HSE06 run on zinc-blende InP, complex formed by In-site Mg and In-site Cd (MgIn–CdIn) (remark: the host may rearrange around Cd_In–Mg_In(0)) finished: (0/-1) charge transition level above the VBM = 0.11 eV, (0/-1) charge transition level below the CBM = 1.24 eV